transition-state theory on CCSD(T)//PBE0-D3(BJ) gives the gas-phase reaction BiMe3 + NH3 → BiMe2(NH2) + CH4 (remark: not checked against measurements; the barrier from the reactants' complex may be much higher) a log10 of the rate per molecule in s⁻¹ under 100 Pa of the co-reactant (200 °C) of -17.4, a log10 of the rate per molecule in s⁻¹ under 100 Pa of the co-reactant (300 °C) of -13.7 and a log10 of the rate per molecule in s⁻¹ under 100 Pa of the co-reactant (400 °C) of -11.2.

ωB97M-V//ωB97X-D3(BJ) gives the dissociative attachment process e + RuO₂H → H + RuO₂⁻ in the gas phase (remark: not checked against measurements) a thermochemical threshold energy at 0 K of 0.17 eV.

RPBE gives MeNH2 adsorbed on bare Ir(111) (coverage 0.98 per nm², intact) a shortest bond from adsorbate N to surface Ir of 2.21 Å.

r2SCAN-D4//ωB97X-D3(BJ) predicts that the gas-phase dissociative ionization e⁻ + Hf(NEtMe)3 → Hf(NEtMe)2 + NEtMe⁺ (rearranged) + 2 e⁻ (remark: not checked against measurements) has a thermochemical threshold energy at 0 K of 9.44 eV.

CCSD(T)//ωB97X-D3(BJ) gives the gas-phase ligand-exchange reaction Al(CH₃)₂Cl + AlH(CH₃)₂ → AlH(CH₃)Cl + Al(CH₃)₃ (remark: not checked against measurements) a reaction enthalpy at 298 K of 4.1 kJ/mol.

r2SCAN-D4/SMD//B3LYP-D4 predicts that the reaction of the HF₂⁻ anion with B(OH)₂–NHSiH₃ (model compound for SiBN) that cleaves the B–N linkage in water (explicit solvation by 3 further H2O, 1 mol dm⁻³ etchant, by an associative mechanism) (remark: this method missed its lab check; the change with temperature is unreliable) has a log10 of the Eyring rate per bond in s⁻¹ (80 °C, 1 mol/L of etchant) of 2.3.

r²SCAN predicts that an In atom (bonded to 5 O; 3.27 Å from the defect) at interstitial H (charge +1; as a hydroxyl; nearest metals In at 2.5 Å, In at 2.6 Å, In at 2.7 Å, In at 2.9 Å and In at 3.0 Å) in amorphous indium zinc oxide with an atomic In:Zn ratio of 5:1 (remark: such values missed their lab check, which had only other elements; a learned potential made the glass) has a quadrupole coupling C_Q of ¹¹⁵In of 365 MHz and a field-gradient asymmetry η of 0.22.

r2SCAN with half a core hole gives an O atom (neighbours Ga at 1.81 Å (which has 4 O), In at 2.01 Å (4 O), Zn at 2.02 Å (4 O); 1.88 Å from the defect) at an O vacancy (charge +2; the missing O was bonded to 2 In, 1 Ga and 1 Zn; nearest metals Ga at 2.1 Å, Zn at 2.4 Å, In at 2.4 Å, In at 2.6 Å and Ga at 3.2 Å) in amorphous In-Ga-Zn oxide (In:Ga:Zn = 2:1:2) (1 eV broadening, energy scale calibrated to ZnO's measured peak) (remark: not checked against measurements; a learned potential made the glass) a peak cross-section of the O K-edge absorption (1st of 4 peaks) of 1.11 Mb, a peak cross-section of the O K-edge absorption (2nd of 4 peaks) of 0.90 Mb, a peak cross-section of the O K-edge absorption (3rd of 4 peaks) of 0.78 Mb and a peak cross-section of the O K-edge absorption (4th of 4 peaks) of 0.59 Mb.

PBEsol on r2SCAN+rVV10 geometries gives an O vacancy at the 180° domain wall on (100) in polar orthorhombic (Pca2₁) HfO₂ (with the tetragonal pattern reversed and the polar layers in register, charge +1, defect at (0.25, 0.75, 0.25) of the non-polar parent's cell, 3-fold O site, one defect per 51 Å² of wall) (remark: not checked against measurements; the wall slides freely from some places; uncorrected for its images' field, which can attract the wall) a binding energy to the wall (positive if they attract) of 0.557 eV.

a collision-limit estimate on ωB97M-V//PBE0-D3(BJ) gives the gas-phase reaction In(NH2)(NMe2)2 → In(NH2)(NMe2) + NMe2 (remark: not checked against measurements) a log10 of an upper bound on the high-pressure rate constant in s⁻¹ (200 °C) of -7.0, a log10 of an upper bound on the high-pressure rate constant in s⁻¹ (300 °C) of -2.4 and a log10 of an upper bound on the high-pressure rate constant in s⁻¹ (400 °C) of 0.8.

optB88-vdW//rev-vdW-DF2 gives the reaction Mo(Cp)* + O* → Mo* + cyclo[CH(O)CHCHCHCH]* on Mo(111) (remark: this method puts whole depositions too far uphill) a reaction energy (each species adsorbed separately) of 1.92 eV.

CCSD(T)//ωB97X-D3(BJ) gives the gas-phase dissociative ionization e⁻ + PH2F → PHF⁺ + H + 2 e⁻ (remark: not checked against measurements) a thermochemical threshold energy at 0 K of 12.64 eV.

optB88-vdW//rev-vdW-DF2 gives Al centre with 3 N(CH₃)₂ groups adsorbed at the Al/Sc-terminated (111) face of Al₃Sc (remark: the same calculation in rev-vdW-DF2 missed its lab check) an adsorption energy (negative if bound) of -2.14 eV and a formation energy (against Al(s), CH4(g), NH3(g) and H2(g)) of 2.49 eV.

HSE06-D3(BJ)//r2SCAN+rVV10 gives the reaction O-H* + RuO4 → O-RuO3(OH)* at a full inhibitor layer of trimethoxy(phenyl)silane (bound by SiPh(OMe)3 + H* → SiC8H11O2* + CH4O; 2.1 per nm²) on a-SiO₂ with a surface OH coverage of 4.1 per nm² (1.45 nm² of surface per supercell) (remark: not checked against measurements; one patch of a glass that a learned potential made; the slab has a lower form) a transition-state energy (relative to the separated reactants) of 1.11 eV, an activation barrier (from the adsorbed state) of 1.65 eV and a shift of the transition-state energy by the inhibitor (inhibited less uninhibited surface, each at its best site) of 0.30 eV.

DD-RSH-CAM gives an O_{C} center in 4H-SiC (at the 2b Wyckoff position with 4 Si nearest neighbours, average distance 1.88 Å) an emission width at 300 K (hole capture at charge +1) of 0.46 eV.

r2SCAN-D4/SMD//B3LYP-D4 with no outer waters gives the aqueous conversion of [Fe(C6H5O7)(OH)(H2O)2]⁻ (octahedral, sextet, ligand bound by 1 alcohol O and 2 carboxyl O, protonated at carboxyl O) to [Fe(C6H5O7)(OH)(H2O)]⁻ (trigonal bipyramidal, sextet, ligand bound by 1 alcohol O and 2 carboxyl O, protonated at carboxyl O) (balanced by liquid water; ligand, in any protonation state: citrate) (remark: not checked against measurements) a standard Gibbs energy change at 25 °C of 6.7 kJ/mol.

HISS predicts that chlorine substituting for oxygen in amorphous indium gallium zinc oxide (In:Ga:Zn = 2:1:1) (at an O site with original Zn–O bonds of 1.99 and 2.02 Å and In–O bonds of 2.15 and 2.17 Å) (remark: a learned potential made the glass; not checked against measurements; one site in one model) has a reaction energy of filling the O vacancy (negative if favourable) (from ½Cl2, charge 0 when empty and +1 when filled, Fermi level at the conduction band minimum) of -2.04 eV and a reaction energy of filling the O vacancy (negative if favourable) (from ½Cl2, charge +2 when empty and +1 when filled, Fermi level at the conduction band minimum) of -3.34 eV.

ωB97X-D3(BJ) predicts that gaseous MoOCl(OiPr) (name: chloro(isopropoxo)oxomolybdenum) has a Hirshfeld spin population on the Cl atom of 0.11 and a Hirshfeld spin population on the isopropoxo ligand of 0.10.

r2SCAN+rVV10//rev-vdW-DF2 predicts that NbCl₄ (#12) (remark: not checked against measurements) has a harmonic enthalpy of formation at 298 K (from solid Nb and Cl2 gas at 1 bar) of -1.601 eV/atom.

harmonic transition-state theory on RPBE//rev-vdW-DF2 predicts that the reaction Ni(tmeda)* + O* → Ni(CH3N(CH3)CH2CHN(CH3)CH3)* + OH* on Ni(111) (tmeda: tetramethylethylenediamine) (remark: a lower minimum lies just before the saddle) has a log10 of the forward rate constant in s⁻¹ (200 °C, per site at unit coverages) of -5.0, a log10 of the forward rate constant in s⁻¹ (300 °C, per site at unit coverages) of -1.8 and a log10 of the forward rate constant in s⁻¹ (400 °C, per site at unit coverages) of 0.4.

rev-vdW-DF2 predicts that CH₂CH(ads) → C₂H₂(ads) + H(ads) on the Cu(111) surface has a C-H distance in the transition state (breaking bond) of 1.56 Å, a magnitude of the transition state's imaginary frequency (rigid slab) of 914 cm-1, a net Bader charge on the adsorbate in the transition state of -0.68 e and a zero-point correction to the forward barrier of -0.16 eV.

HSE06 on r2SCAN+rVV10 geometries predicts that a free-standing ZrO₂ slab (parent phase: monoclinic P21/c, orientation: (010), cation layers: 6) (H₂O uptake: 4 per 27 Å² per face) (remark: the same calculation in r2SCAN+rVV10 missed its lab check) has a surface energy (mean of both faces, relative to the crystal and free H2O at 0 K) of -0.72 J/m2 and an energy change from the bare film (per H2O taken up, negative if favorable) of -0.844 eV.

HISS predicts that an O vacancy near the interface of SiO2 on the polar faces of Al0.25Ga0.75N (1.0 Å into the amorphous SiO2 from interface 1, the metal face, (0001), of Al0.25Ga0.75N against SiO2, total charge 0, reaction: the O vacancy + H2 → 2 H on its cations) (remark: one path at one site in one model; not checked against measurements) has an energy of the transition state relative to the neutral site alone and H2 in the gas of 1.18 eV and an energy of the final state relative to the neutral site alone and H2 in the gas of -0.39 eV.

optB88-vdW//r2SCAN+rVV10 gives the reaction [CH3S]* + Mo(CO)6 → [CH3S]Mo(CO)5* + CO at a full inhibitor layer of methanethiol (bound by MeSH → CH3S* + ½ H2; 8.1 per nm²) on bare W(110) (1.48 nm² cell) (remark: not checked against measurements; a product has no bond to the surface, and might desorb) a reaction energy (from the separated reactants to the adsorbed products) of 1.04 eV and a reaction energy (from the separated reactants to the separated products) of 1.27 eV.